Computed values

Compound  Case  Method  Remark  out-of-plane IR intensity per cell [km/mol]
otherwise H-covered Si(110)  band of the bend of SiH bonded to Ge and two Si (2 modes per cell) at the reacting site before the step SiH2Cl* → SiH* + HCl(g) (at two bonded surface atoms (Ge-SiH2Cl and Ge-H)), 1.3 nm² cell  PBEsol  not checked against measurements  0.8